1. VGeO4 [Pmmm]: r2SCAN V/N 9.6 A^3/atom
2. Sc5Ru4Ga [P4/mmm]: PET-OMat-S (machine-learned potential) V/N 17.1 A^3/atom
3. CsRbHgTe [P4/nmm, No. 129]: r2SCAN V/N 42.8 A^3/atom
4. ScAg₃As₂O₈ [C2/m, No. 12]: MACE-MPA-0 (machine-learned potential) V/N 14.2 A^3/atom